{"compound": "wurtzite CdSe", "space_group": "P6₃mc, no. 186", "system": "K in an interstitial position, with Δμ_K = 0 eV relative to the elemental phase", "method": "r2SCAN+rVV10 with HSE06 band edges", "remark": "a lower state may be missing; not checked against measurements", "formation energy with Fermi level at valence band top (charge +1) [eV]": -2.00, "formation energy with Fermi level in mid gap [eV]": -1.20}
{"compound": "MgZn7Se8", "space_group": "F-43m", "system": "Ir on Mg's site, an ordered alloy, in the growth that favours it most, with chemical potentials relative to the elements of 0 eV for Ir and -2.32 eV for Mg", "method": "r2SCAN with HSE06 band edges", "remark": "not checked against measurements", "formation energy with Fermi level at valence band top (charge +3) [eV]": 1.06, "formation energy with Fermi level at valence band top (charge +2) [eV]": 1.03, "formation energy with Fermi level at valence band top (charge +1) [eV]": 1.43, "formation energy with Fermi level at valence band top (charge 0) [eV]": 2.36, "formation energy with Fermi level at valence band top (charge -1) [eV]": 4.67, "formation energy with Fermi level at valence band top (charge -3) [eV]": 10.26}